DFT results

Q: What does r2SCAN give for cubic AuAl2 [Fm-3m] (remark: not checked against measurements)?
A: The bulk ballistic conductance per unit area along [1-21] at 300 K is 0.740 ×10¹⁵ S/m².

Task: estimate the r2SCAN result for cubic ScAl [Pm-3m] (remark: not checked against measurements).
Answer: bulk ballistic conductance per unit area along [100] at 300 K 0.379 ×10¹⁵ S/m²